DFT results

With r2SCAN+rVV10, we obtain for Ba12FeSi3S20 (Pm, no. 6) a stiffness matrix element C44 of 23.1 GPa, a stiffness matrix element C55 of 21.5 GPa, a stiffness matrix element C66 of 24.8 GPa, a stiffness matrix element C15 of 1.5 GPa, a stiffness matrix element C25 of 1.0 GPa and a stiffness matrix element C35 of 0.8 GPa. With r2SCAN+rVV10, we obtain for CsCu2BrCl2 (P2_1/m, no. 11) a stiffness matrix element C46 of 1.2 GPa. Calculations on ZrFeAl (Imma) with r²SCAN yield a stiffness matrix element C44 of 95.0 GPa, a stiffness matrix element C55 of 83.9 GPa and a stiffness matrix element C66 of 79.3 GPa. Calculations on intermetallic MnCoIrSn (F-43m, no. 216) with r²SCAN yield a stiffness matrix element C11 of 236 GPa, a stiffness matrix element C12 of 159 GPa and a stiffness matrix element C44 of 111 GPa. Calculations on Y3Sc3In2 (Pmmm) with r²SCAN yield a stiffness matrix element C44 of 47.5 GPa, a stiffness matrix element C55 of 37.2 GPa and a stiffness matrix element C66 of 31.3 GPa. Calculations on Ca2InGe (calcium indium germanide) (P2_1/m, no. 11) with r²SCAN yield a stiffness matrix element C46 of 2.1 GPa. Calculations on Sc3Si (scandium silicide) (Pnma, no. 62) with r²SCAN yield a stiffness matrix element C11 of 129 GPa, a stiffness matrix element C12 of 55.1 GPa, a stiffness matrix element C13 of 54.7 GPa, a stiffness matrix element C22 of 139 GPa, a stiffness matrix element C23 of 40.0 GPa and a stiffness matrix element C33 of 116 GPa. Calculations on intermetallic Y3PtCu3 (Imm2, no. 44) with r²SCAN yield a stiffness matrix element C11 of 101 GPa, a stiffness matrix element C12 of 66.5 GPa, a stiffness matrix element C13 of 59.4 GPa, a stiffness matrix element C22 of 112 GPa, a stiffness matrix element C23 of 79.5 GPa and a stiffness matrix element C33 of 118 GPa. Calculations on BaFe2AsN2 (P2_1/m, no. 11) with r²SCAN (remark: elastically unstable) yield a stiffness matrix element C46 of -4.6 GPa. Calculations on intermetallic YMgIr (Pnma, no. 62) with r²SCAN yield a stiffness matrix element C11 of 156 GPa, a stiffness matrix element C12 of 80.8 GPa, a stiffness matrix element C13 of 62.2 GPa, a stiffness matrix element C22 of 138 GPa, a stiffness matrix element C23 of 83.6 GPa and a stiffness matrix element C33 of 152 GPa. With r²SCAN, we obtain for Ag2CuP2O7 (C2/c, no. 15) a stiffness matrix element C46 of -3.5 GPa. Calculations on intermetallic Pd8Au (I4/mmm, no. 139) with r²SCAN yield a stiffness matrix element C11 of 261 GPa, a stiffness matrix element C12 of 123 GPa, a stiffness matrix element C13 of 160 GPa, a stiffness matrix element C33 of 215 GPa, a stiffness matrix element C44 of 67.3 GPa and a stiffness matrix element C66 of 24.5 GPa.